With the free ion's multiplets, we obtain for TlYbZnCl7 (P-1) an effective magnetic moment of the free f ion at 300 K of 4.5 Bohr magnetons.